Q: What does DFT (LDA) give for a neutral Ga antisite on the P site (site 3 of 8) in ordered Ga<sub>0.75</sub>Al<sub>0.25</sub>P in P3m1 (48-site supercell) (remark: doubtful)?
A: The total spin moment per cell is 0.000 μ_B.

Q: What does MS1 give for a Bi atom occupying a S lattice site in Cd<sub>3</sub>STe<sub>2</sub> in P3m1 (sublattice concentration 1/4) (remark: doubtful: the moment doesn't fit the electron count, so bands are partly filled on this k-mesh)?
A: The total spin moment per cell is 0.798 μ_B and the largest atomic spin magnetic moment is 0.188 μ_B.

Task: estimate the DFT-PBEsol result for a neutral Cr interstitial in K3CrH6 in Fm-3m (40-atom cell).
Answer: total spin moment per cell 16.01 μ_B and largest atomic spin magnetic moment 3.033 μ_B

Task: estimate the DFT-r2SCAN result for a Sn atom occupying an Al lattice site (site 6 of 6) in Al<sub>2</sub>O<sub>3</sub> in Pm (sublattice concentration 1/12).
Answer: total spin moment per cell 1 μ_B and largest atomic spin magnetic moment 0.194 μ_B

Q: What does DFT-PBEsol give for a Zn atom occupying an Al lattice site in BaAl<sub>2</sub>Ti<sub>2</sub>O<sub>8</sub> in P-3 (sublattice concentration 1/4)?
A: The total spin moment per cell is 1 μ_B and the largest atomic spin magnetic moment is 0.163 μ_B.

Q: What does DFT-r2SCAN give for the neutral Al vacancy in AlB<sub>4</sub>N<sub>5</sub> in Imm2 (50-site supercell)?
A: The total spin moment per cell is 1 μ_B and the largest atomic spin magnetic moment is 0.280 μ_B.

Q: What does optB88-vdW give for Sb substituting for S (site 3 of 3) in MgCdSSe in P3m1 (1 in 9)?
A: The total spin moment per cell is 1 μ_B and the largest atomic spin magnetic moment is 0.510 μ_B.

Task: estimate the DFT-r2SCAN result for a Co atom occupying a Fe lattice site in ordered K<sub>1.5</sub>Na<sub>0.5</sub>FeO<sub>4</sub> in P-3m1 (sublattice concentration 1/6) (remark: doubtful: the run may have ended in a false, metastable or unconverged electronic or spin state).
Answer: total spin moment per cell 13 μ_B and largest atomic spin magnetic moment 1.708 μ_B

Task: estimate the WC result for neutral interstitial I in BeCu<sub>2</sub>I<sub>4</sub> in I-42m (35-site supercell).
Answer: total spin moment per cell 0.992 μ_B and largest atomic spin magnetic moment 0.171 μ_B

Q: What does r²SCAN+rVV10 give for a Se atom occupying an I lattice site in a sheet of SrHI (sublattice concentration 1/8)?
A: The total spin moment per cell is 1 μ_B and the largest atomic spin magnetic moment is 0.649 μ_B.

Q: What does DD-r²SCANH give for a Ni atom occupying a B lattice site in wurtzite BP (sublattice concentration 1/36) (remark: doubtful)?
A: The total spin moment per cell is 1 μ_B and the largest atomic spin magnetic moment is 0.369 μ_B.

Task: estimate the WC result for a neutral P interstitial in Rb2PdP2 in Cmcm (30-atom cell).
Answer: total spin moment per cell 1 μ_B and largest atomic spin magnetic moment 0.160 μ_B